formula	symmetry	case	theory	result
AgScP2S6	P-31c, no. 163	(0001) surface	r2SCAN+rVV10	ionization energy 6.39 eV
Cd2SbAs	P2_1/c, no. 14	-	r2SCAN+rVV10	volume 26.1 Å³/atom